When the reaction CH3CCHC* → CH2CCHC* + H* on Ru(10-15) is calculated with harmonic transition-state theory on RPBE//rev-vdW-DF2, the log10 of the forward rate constant in s⁻¹ at 200 °C is 6.4, the log10 of the forward rate constant in s⁻¹ at 300 °C is 7.4, the log10 of the forward rate constant in s⁻¹ at 400 °C is 8.2 and the common logarithm of the rate constant of the back reaction in s⁻¹ per site, at 300 °C and unit coverages is 7.4.

We ran harmonic transition-state theory on optB88-vdW//rev-vdW-DF2 on the elementary step CH₃C* + * → CH₂C* + H* on Mo(110) (remark: the same calculation in rev-vdW-DF2 missed its lab check on barriers) and found that its log10 of the forward rate constant in s⁻¹ at 200 °C is 7.3, its log10 of the forward rate constant in s⁻¹ at 300 °C is 8.2, its log10 of the forward rate constant in s⁻¹ at 400 °C is 8.9 and its common logarithm of the rate constant of the back reaction in s⁻¹ per site, at 300 °C and unit coverages is 7.2.